DFT results

Ti3PdZn2 (P4mm)
functional: r2SCAN+rVV10
bulk modulus: 141 GPa

Ru6Ta5Li (Immm), (101) facet
functional: r2SCAN meta-GGA
surface energy: 2.6 J/m²

MoTi2Ge2 (P4/mbm), (111) facet
functional: r2SCAN meta-GGA
work function: 4.3 eV

MoCaO3 (Pnma)
functional: HSE06 hybrid DFT
calculated band gap: 1.3 eV

Ti2MoPb (Fm-3m)
functional: r2SCAN meta-GGA
net moment: 0.0 μB per atom

V3Si2O8 (P21/c), (100) facet
functional: r2SCAN meta-GGA
surface energy: 0.9 J/m²

ZnK2SiO4 (Pca21)
functional: HSE06 hybrid DFT
energy of formation: -2.2 eV per atom

Mo2ZrO8 (C2/m)
functional: r2SCAN+rVV10
net moment: 0.0 μB per atom